DFT results

Task: estimate the r2SCAN meta-GGA result for ordered FeIrMnAl0.25Ga0.75 (P-43m).
Answer: average volume per atom 13.5 Å^3/atom

Task: estimate the r2SCAN meta-GGA result for Ti5Si (Cmmm).
Answer: average volume per atom 16.1 Å^3/atom

Task: estimate the SevenNet-0 (machine-learned potential) result for Pb3S2Se (Immm).
Answer: average volume per atom 28.1 Å^3/atom

Q: What does r2SCAN meta-GGA give for Ag3Zn3In (P63/m)?
A: The average volume per atom is 16.6 Å^3/atom.

Task: estimate the WC result for Sb4SiSe8 (F-43m).
Answer: average volume per atom 28.7 Å^3/atom

Task: estimate the rev-vdW-DF2 result for ordered GaSe0.75S0.25 (Cm).
Answer: average volume per atom 24.1 Å^3/atom

Task: estimate the DFT (PBEsol) result for BaPb4Te4S (Immm).
Answer: average volume per atom 33.2 Å^3/atom

Q: What does r2SCAN meta-GGA give for ordered CaSe0.8Te0.2 (I4/m)?
A: The average volume per atom is 27.4 Å^3/atom.